ωB97M-V//ωB97X-D3(BJ) gives the H⁻ + Ru(PF3) dissociation channel of isolated RuH(PF3)⁻ (remark: not checked against measurements) a dissociation energy at 0 K of 3.37 eV.

ωB97M-V//ωB97X-D3(BJ) predicts that the gas-phase dissociation MoCp2⁻ → MoCp + Cp⁻ (remark: not checked against measurements) has a dissociation energy at 0 K of 4.10 eV.

ωB97M-V//ωB97X-D3(BJ) gives the gas-phase dissociation ZrCp2Me⁻ → ZrCpMe⁻ + Cp (remark: not checked against measurements; a ground state's spin is unsure) a dissociation energy at 0 K of 4.56 eV.

ωB97M-V//ωB97X-D3(BJ) gives the gas-phase dissociation isoprene⁺ → CH2CHC(CH2)2⁺ (rearranged) + H (parent molecule: 2-methyl-1,3-butadiene) (remark: not checked against measurements) a dissociation energy at 0 K of 3.07 eV.

ωB97M-V//ωB97X-D3(BJ) gives the F⁻ + MoSF3 dissociation channel of isolated MoSF4⁻ (remark: not checked against measurements) a dissociation energy at 0 K of 4.29 eV.

ωB97M-V//ωB97X-D3(BJ) gives the WF2Cl3⁺ + Cl dissociation pathway of isolated WF2Cl4⁺ (remark: not checked against measurements) a dissociation energy at 0 K of 0.57 eV.

ωB97M-V//ωB97X-D3(BJ) predicts that the gas-phase dissociation RuI3⁻ → RuI2⁻ + I (remark: not checked against measurements; unsure, as CCSD(T) disagrees) has a dissociation energy at 0 K of 2.18 eV.

ωB97M-V//ωB97X-D3(BJ) predicts that the gas-phase dissociation BMeF⁺ → BMe⁺ + F (remark: not checked against measurements) has a dissociation energy at 0 K of 7.90 eV.

ωB97M-V//ωB97X-D3(BJ) gives the gas-phase dissociation BH(NH2)⁺ → B(NH2)⁺ + H (remark: not checked against measurements) a dissociation energy at 0 K of 5.11 eV.

ωB97M-V//ωB97X-D3(BJ) gives the gas-phase dissociation Si(OH)2(OMe)⁻ → Si(OH)(OMe) + OH⁻ (remark: not checked against measurements) a dissociation energy at 0 K of 2.98 eV.

ωB97M-V//ωB97X-D3(BJ) gives the gas-phase dissociation SiH3(OtBu)⁺ → SiH2(OtBu)⁺ + H (remark: not checked against measurements) a dissociation energy at 0 K of 0.99 eV.

ωB97M-V//ωB97X-D3(BJ) gives the gas-phase dissociation IrCp(C2Me2)⁻ → Ir(C2Me2)⁻ + Cp (C2Me2: 2-butyne) (remark: not checked against measurements; a ground state's spin is unsure) a dissociation energy at 0 K of 4.34 eV.

ωB97M-V//ωB97X-D3(BJ) gives the gas-phase dissociation CHF2CHF2⁻ (in loosely held pieces) → CHF2CHF + F⁻ (parent molecule: 1,1,2,2-tetrafluoroethane) (remark: not checked against measurements; the ion is at best metastable) a dissociation energy at 0 K of 1.24 eV.

ωB97M-V//ωB97X-D3(BJ) predicts that the gas-phase dissociation Ni(C2Me2)(CO)2⁻ → Ni(C2Me2)(CO)⁻ + CO (C2Me2: 2-butyne) (remark: not checked against measurements; the double hybrid and the other functionals disagree; more diffuse functions might bind the anion more; the ion is at best metastable) has a dissociation energy at 0 K of 1.00 eV.

ωB97M-V//ωB97X-D3(BJ) predicts that the gas-phase dissociation AlCl3(NHMe2)⁻ → AlCl2(NHMe2)⁻ + Cl (remark: not checked against measurements; the ion is at best metastable; a dipole-bound anion wouldn't show in this basis) has a dissociation energy at 0 K of 3.66 eV.

ωB97M-V//ωB97X-D3(BJ) predicts that the gas-phase dissociation TaCl4(OPh)⁺ → TaCl4⁺ + OPh (remark: not checked against measurements) has a dissociation energy at 0 K of 2.06 eV.

ωB97M-V//ωB97X-D3(BJ) gives the gas-phase dissociation Ga(SiMe3)Cl2⁺ → Ga(SiMe3)Cl⁺ (rearranged) + Cl (remark: not checked against measurements) a dissociation energy at 0 K of 0.78 eV.

ωB97M-V//ωB97X-D3(BJ) gives the gas-phase dissociation SiMe2(NHMe)⁺ → SiMe2⁺ + NHMe (remark: not checked against measurements) a dissociation energy at 0 K of 5.38 eV.

ωB97M-V//ωB97X-D3(BJ) predicts that the gas-phase dissociation InMe(SiH3)⁺ → InMe⁺ + SiH3 (remark: not checked against measurements) has a dissociation energy at 0 K of 2.65 eV.

ωB97M-V//ωB97X-D3(BJ) predicts that the gas-phase dissociation TiCl(OMe)⁺ → Ti(OMe)⁺ + Cl (remark: not checked against measurements) has a dissociation energy at 0 K of 4.17 eV.

ωB97M-V//ωB97X-D3(BJ) predicts that the gas-phase dissociation Mo(NMe2)3⁻ → Mo(NMe2)2 + NMe2⁻ (remark: not checked against measurements) has a dissociation energy at 0 K of 2.92 eV.

ωB97M-V//ωB97X-D3(BJ) gives the gas-phase dissociation CuCl(C2H4)⁻ → Cu(C2H4)⁻ (as loosely held pieces) + Cl (remark: not checked against measurements) a dissociation energy at 0 K of 4.66 eV.

ωB97M-V//ωB97X-D3(BJ) gives the gas-phase dissociation WF5(NHMe)⁻ → WF5 + NHMe⁻ (remark: not checked against measurements) a dissociation energy at 0 K of 5.43 eV.

ωB97M-V//ωB97X-D3(BJ) gives the Cl⁻ + SiCl2Br dissociation channel of isolated SiCl3Br⁻ (remark: not checked against measurements) a dissociation energy at 0 K of 1.97 eV.